Simulation summary

| crystal | space group | case | method | WF [eV] |
|---|---|---|---|---|
| La3Cu2Al3(100) surface | Cmcm | top layer La3Cu2Al3, then La3Cu2Al3 | DFT-r2SCAN | 3.26 |
| YCu7O12(211) surface | Im-3 | top layer O, then YCu (out of YCu3), O, O and O | DFT-r2SCAN | 5.82 |
| LuCo3B2 | P6/mmm | (11-20) surface, ending in 2 Co over LuCoB2 | DFT-r2SCAN | 4.22 |
| TaMoN(101) surface | P4/nmm | top layer MoN, then Ta | DFT-r2SCAN | 4.08 |
| Co4Pt5(100) surface | I4/mmm | top layer Co2Pt, then Co2Pt | DFT-r2SCAN | 4.45 |
| Ba2Ir3O9(111) surface | I23 | top layer BaO3, then 3 O | DFT-r2SCAN | 4.24 |
| La2Al2Ge3(001) surface | C2/m | top layer Ge, then Al | DFT-r2SCAN | 4.24 |
| La5Ag4Zn | P4/mmm | (100) surface, ending in Ag2Zn (out of Ag4Zn) over 5 La | DFT-r2SCAN | 3.70 |
| Mo3B2(100) surface | P4/mbm | top layer Mo, then B | DFT-r2SCAN | 4.45 |
| Pr5Ni6In11(010) surface | Cmmm | top layer In, then 2 Pr | DFT-r2SCAN | 3.40 |
| BaTi2As2O | P4/mmm | (100) surface, ending in BaTiO over TiAs2 | DFT-r2SCAN | 2.69 |
| Li4TaO5(110) surface | I4/m | top layer Li, then O | DFT-r2SCAN | 6.16 |
| La2MgPt4Si3(100) surface | P-4m2 | top layer LaMgPt2Si, then LaPt2Si2 | DFT-r2SCAN | 3.84 |
| L21 Ni2TaAl(100) surface | - | top layer TaAl, then 2 Ni | DFT-r2SCAN | 4.25 |
| ordered Sr0.0625Ca0.9375(114) surface | P4/mmm | top layer SrCa15, then SrCa15 | DFT-r2SCAN | 3.03 |
| Ca4MgRh(110) surface | C2/c | top layer Mg, then Ca | DFT-r2SCAN | 3.05 |